{"formula": "InF3 in its bulk form", "sg": "R-3c", "case": "etch reaction InF3(s) + 2 H2(g) → InH2F(g) + 2 HF(g)", "xc": "ωB97M-V//r2SCAN+rVV10", "remark": "only r2SCAN+rVV10 has a lab check's verdict", "net reaction energy per atom removed [eV]": 3.86}
{"formula": "surface-fluorinated β-Ga2O3(010), 11.6 F nm⁻²", "case": "reaction Ga* + 3 F* + 2 PEt3(g) → Ga vacancy + GaF3(PEt3)2(g) at a top Ga atom (originally bonded to 3 F and 2 O), 1.37 nm² slab cell", "xc": "r2SCAN+rVV10", "remark": "not checked against measurements; the surface is metastable, as it has a lower form", "net reaction energy per atom removed [eV]": 2.15}
{"formula": "5-coordinated surface site of ScF3 (100)", "case": "reaction Sc* + 3 F* + 3 SiI4(g) → Sc vacancy + ScI3(g) + 3 SiFI3(g) at a top Sc atom (originally bonded to 5 F), 1.62 nm² slab cell", "xc": "HSE06-D3(BJ)//r2SCAN+rVV10", "remark": "r2SCAN+rVV10 missed its lab check on which materials etch; the vacancy's form may be peculiar to r2SCAN+rVV10", "net reaction energy per atom removed [eV]": 5.06}
{"formula": "ZrF4 in its bulk form", "sg": "C2/c", "case": "etch reaction ZrF4(s) + CF3COOH(g) → ZrF3(CF3COO)(g) + HF(g)", "xc": "ωB97M-V//r2SCAN+rVV10", "remark": "only r2SCAN+rVV10 has a lab check's verdict", "net reaction energy per atom removed [eV]": 2.88}
{"formula": "In2O3(111) (bixbyite, Ia-3, fluorinated surface, 3.4 F/nm²)", "case": "reaction In* + 3 F* + 3 HNMe2(g) → In vacancy + In(NMe2)3(g) + 3 HF(g) at a top In atom (originally bonded to 3 O and 3 F), 1.78 nm² slab cell", "xc": "ωB97M-V//r2SCAN+rVV10", "remark": "r2SCAN+rVV10 missed its lab check on which materials etch", "net reaction energy per atom removed [eV]": 8.42}
{"formula": "ZrF4(100) in the β phase", "case": "reaction Zr* + 4 F* + 3 H2(g) → Zr vacancy + ZrH3F(g) + 3 HF(g) at a top Zr atom (originally bonded to 6 F), 1.54 nm² slab cell", "xc": "rev-vdW-DF2//r2SCAN+rVV10", "remark": "r2SCAN+rVV10 missed its lab check on which materials etch", "net reaction energy per atom removed [eV]": 9.56}
{"formula": "LiF in its bulk form", "sg": "Fm-3m", "case": "etch reaction LiF(s) + C2H6(g) → Li(C2H5)(g) + HF(g)", "xc": "r2SCAN+rVV10", "net reaction energy per atom removed [eV]": 5.86}
{"formula": "MgF2 (110)", "case": "reaction Mg* + 2 F* + 2 SiH4(g) → Mg vacancy + MgH2(g) + 2 SiH3F(g) at a top Mg atom (originally bonded to 5 F), 1.58 nm² slab cell", "xc": "r2SCAN+rVV10", "remark": "this method missed its lab check on which materials etch", "net reaction energy per atom removed [eV]": 7.38}
{"formula": "fluorinated α-Al2O3(0001), with 10.2 F per nm²", "case": "reaction Al* + 3 F* + 3 HNMe2(g) → Al vacancy + Al(NMe2)3(g) + 3 HF(g) at a top Al atom (originally bonded to 3 F and 3 O), in a rebuilt form of the surface, 1.37 nm² cell", "xc": "ωB97M-V//r2SCAN+rVV10", "remark": "r2SCAN+rVV10 missed its lab check on which materials etch; the starting site has a lower form; the surface has many rebuilt forms, and lower ones may exist", "net reaction energy per atom removed [eV]": 7.66}
{"formula": "Ru(0001) with a single adatom", "case": "reaction Ru* + HCOOH(g) → Ru(HCOO)(g) + 0.5 H2(g) at the added Ru atom (originally bonded to 3 Ru), 1.57 nm² slab cell", "xc": "r2SCAN+rVV10", "remark": "not checked against measurements", "net reaction energy per atom removed [eV]": 3.88}
{"formula": "bulk La2O3", "sg": "P-3m1", "case": "etch reaction 1/2 La2O3(s) + 3 Hhfac(g) → La(hfac)3(g) + 1.5 H2O(g)", "xc": "ωB97M-V//r2SCAN+rVV10", "remark": "only r2SCAN+rVV10 has a lab check's verdict", "net reaction energy per atom removed [eV]": -0.93}
{"formula": "5-coordinated surface site of GaF3 (01-12)", "case": "reaction Ga* + 3 F* + CH4(g) → Ga vacancy + GaF2(CH3)(g) + HF(g) at a top Ga atom (originally bonded to 5 F), 2.01 nm² slab cell", "xc": "r2SCAN+rVV10", "remark": "this method missed its lab check on which materials etch", "net reaction energy per atom removed [eV]": 5.31}
{"formula": "FeCl2 in its bulk form", "sg": "C2/m", "case": "etch reaction FeCl2(s) + 2 Hacac(g) → Fe(acac)2(g) + 2 HCl(g)", "xc": "HSE06-D3(BJ)//r2SCAN+rVV10", "remark": "only r2SCAN+rVV10 has a lab check's verdict", "net reaction energy per atom removed [eV]": 1.94}
{"formula": "fluorine-passivated wurtzite ZnO(10-10) with 11.9 fluorine atoms per nm²", "case": "reaction Zn* + 2 F* + 2 NH3(g) → Zn vacancy + Zn(NH2)2(g) + 2 HF(g) at a top Zn atom (originally bonded to 4 F and 1 O), 1.34 nm² slab cell", "xc": "ωB97M-V//r2SCAN+rVV10", "remark": "r2SCAN+rVV10 missed its lab check on which materials etch; the surface is metastable, as it has a lower form", "net reaction energy per atom removed [eV]": 3.73}
{"formula": "LaF3 (0001)", "case": "reaction La* + 3 F* + SiBr4(g) → La vacancy + LaF2Br(g) + SiFBr3(g) at a top La atom (originally bonded to 9 F), 1.33 nm² slab cell", "xc": "HSE06-D3(BJ)//r2SCAN+rVV10", "remark": "r2SCAN+rVV10 missed its lab check on which materials etch", "net reaction energy per atom removed [eV]": 5.31}
{"formula": "fluorinated monoclinic HfO2(-111), with 18.3 F per nm²", "case": "reaction Hf* + 4 F* + 3 Hacac(g) → Hf vacancy + HfF(acac)3(g) + 3 HF(g) at a top Hf atom (originally bonded to already come out onto the surface, 6.3 Å from its site, and has 6 F), in a rebuilt form of the surface, 1.31 nm² cell", "xc": "RPBE//r2SCAN+rVV10", "remark": "r2SCAN+rVV10 missed its lab check on which materials etch; the surface has many rebuilt forms, and lower ones may exist; the surface is metastable, as it has a lower form", "net reaction energy per atom removed [eV]": 2.02}
{"formula": "chlorinated monoclinic HfO2(-111), with 9.2 Cl per nm²", "case": "reaction Hf* + 4 Cl* + 3 CH3OH(g) → Hf vacancy + HfCl(OCH3)3(g) + 3 HCl(g) at a top Hf atom (originally bonded to 4 O and 3 Cl), 1.31 nm² cell", "xc": "r2SCAN+rVV10", "remark": "this method missed its lab check on which materials etch; includes the strain of a crowded layer; may include a rearrangement of the surface", "net reaction energy per atom removed [eV]": 2.13}
{"formula": "α-AlF3(01-12) with one added AlF3 unit", "case": "reaction Al* + 3 F* + Ga(NMe2)3(g) → AlF2(NMe2)(g) + GaF(NMe2)2(g) at the added Al atom (originally bonded to 5 F), 1.92 nm² cell", "xc": "r2SCAN+rVV10", "remark": "this method missed its lab check on which materials etch", "net reaction energy per atom removed [eV]": 3.67}
{"formula": "clean MgO(100)", "case": "reaction Mg* + 2 HCl(g) + TMEDA(g) → Mg vacancy holding 2 H + MgCl2(TMEDA)(g) (TMEDA = tetramethylethylenediamine) at a top Mg atom (originally bonded to 5 O), 1.41 nm² slab cell", "xc": "ωB97M-V//r2SCAN+rVV10", "remark": "not checked against measurements", "net reaction energy per atom removed [eV]": -1.32}
{"formula": "a-HfF4", "case": "reaction Hf* + 4 F* + 2 CH4(g) → Hf vacancy + HfF2(CH3)2(g) + 2 HF(g) at a top Hf atom (originally bonded to 6 F), 1.39 nm² slab cell", "xc": "r2SCAN+rVV10", "remark": "this method missed its lab check on which materials etch; one site of one small amorphous model", "net reaction energy per atom removed [eV]": 7.70}
{"formula": "SrF2 in its bulk form", "sg": "Fm-3m", "case": "etch reaction SrF2(s) + pyridine(g) → SrF2(py)(g) (py = pyridine)", "xc": "RPBE//r2SCAN+rVV10", "remark": "only r2SCAN+rVV10 has a lab check's verdict", "net reaction energy per atom removed [eV]": 2.56}
{"formula": "NiCl2(10-14)", "case": "reaction Ni* + 2 Cl* + 2 CH3SH(g) → Ni vacancy + Ni(SCH3)2(g) + 2 HCl(g) at a top Ni atom (originally bonded to 5 Cl), 1.44 nm² cell", "xc": "RPBE//r2SCAN+rVV10", "remark": "r2SCAN+rVV10 missed its lab check on which materials etch; another spin state is close in energy; its electronic state is in doubt", "net reaction energy per atom removed [eV]": 2.06}
{"formula": "CoCl2 (10-14)", "case": "reaction Co* + 2 Cl* + 2 HI(g) → Co vacancy + CoI2(g) + 2 HCl(g) at a top Co atom (originally bonded to 5 Cl), 1.49 nm² slab cell", "xc": "RPBE//r2SCAN+rVV10", "remark": "r2SCAN+rVV10 missed its lab check on which materials etch", "net reaction energy per atom removed [eV]": 0.44}
{"formula": "SnF4(001)", "case": "reaction Sn* + 4 F* + 2 SiCl4(g) → Sn vacancy + SnF2Cl2(g) + 2 SiFCl3(g) at a top Sn atom (originally bonded to 6 F), 1.65 nm² cell", "xc": "HSE06-D3(BJ)//r2SCAN+rVV10", "remark": "r2SCAN+rVV10 missed its lab check on which materials etch", "net reaction energy per atom removed [eV]": 2.21}
{"formula": "bulk Cu", "sg": "Fm-3m", "case": "etch reaction Cu(s) + HCl(g) + pyridine(g) → CuCl(py)(g) + 0.5 H2(g) (py = pyridine)", "xc": "rev-vdW-DF2//r2SCAN+rVV10", "remark": "only r2SCAN+rVV10 has a lab check's verdict", "net reaction energy per atom removed [eV]": -0.02}
{"formula": "YF3 in its bulk form", "sg": "Pnma", "case": "etch reaction YF3(s) + Hacac(g) → YF2(acac)(g) + HF(g)", "xc": "rev-vdW-DF2//r2SCAN+rVV10", "remark": "only r2SCAN+rVV10 has a lab check's verdict", "net reaction energy per atom removed [eV]": 3.37}
{"formula": "β-PbF2(111)", "case": "reaction Pb* + 2 F* + 2 Hhfac(g) → Pb vacancy + Pb(hfac)2(g) + 2 HF(g) at a top Pb atom (originally bonded to 7 F), 1.35 nm² cell", "xc": "RPBE//r2SCAN+rVV10", "remark": "r2SCAN+rVV10 missed its lab check on which materials etch; the vacancy's form may be peculiar to r2SCAN+rVV10", "net reaction energy per atom removed [eV]": 2.87}
{"formula": "MnCl2 in its bulk form", "sg": "R-3m", "case": "etch reaction MnCl2(s) + 2 Hacac(g) → Mn(acac)2(g) + 2 HCl(g)", "xc": "ωB97M-V//r2SCAN+rVV10", "remark": "only r2SCAN+rVV10 has a lab check's verdict", "net reaction energy per atom removed [eV]": 2.17}
{"formula": "MgCl2 in its bulk form", "sg": "R-3m", "case": "etch reaction MgCl2(s) + 2 Hhfac(g) → Mg(hfac)2(g) + 2 HCl(g)", "xc": "HSE06-D3(BJ)//r2SCAN+rVV10", "remark": "only r2SCAN+rVV10 has a lab check's verdict", "net reaction energy per atom removed [eV]": 1.40}
{"formula": "BaF2 (111)", "case": "reaction Ba* + 2 F* + CH4(g) → Ba vacancy + BaF(CH3)(g) + HF(g) at a top Ba atom (originally bonded to 7 F), 1.48 nm² slab cell", "xc": "HSE06-D3(BJ)//r2SCAN+rVV10", "remark": "r2SCAN+rVV10 missed its lab check on which materials etch", "net reaction energy per atom removed [eV]": 8.66}
{"formula": "CdF2 in its bulk form", "sg": "Fm-3m", "case": "etch reaction CdF2(s) + 2 CH4(g) → Cd(CH3)2(g) + 2 HF(g)", "xc": "r2SCAN+rVV10", "net reaction energy per atom removed [eV]": 4.81}
{"formula": "ZnF2 (110)", "case": "reaction Zn* + 2 F* + 2 CH3OH(g) → Zn vacancy + Zn(OCH3)2(g) + 2 HF(g) at a top Zn atom (originally bonded to 5 F), 1.65 nm² slab cell", "xc": "rev-vdW-DF2//r2SCAN+rVV10", "remark": "r2SCAN+rVV10 missed its lab check on which materials etch", "net reaction energy per atom removed [eV]": 3.81}